First-principles data

Compound	Space group	System	Method	V/N [Å3/atom]
Sc₂GeHfO₇	Cm	-	AM05	14
LuScTa2O8	P2	+0.8% biaxial strain in the (001) plane	MACE-MPA-0 (machine-learned potential)	12